Simulation summary

| Crystal | Symmetry | Case | Method | Onset of strong absorption (10 per μm) [eV] | Reflectance at 589 nm [%] | Refractive index at 589 nm | Extinction coefficient at 589 nm | Refractive index at 193 nm | Extinction coefficient at 193 nm |
|---|---|---|---|---|---|---|---|---|---|
| CdI3 | #5 | +2.4% biaxial strain parallel to (100) | rev-vdW-DF2 | 2.249 | 26.59 | 3.123 | 0.139 | 2.123 | 1.191 |
| ordered Ga0.5Al0.5Se | #187 | - | DD-r²SCANH | 3.899 | 20.09 | 2.625 | 0.000 | 2.723 | 2.243 |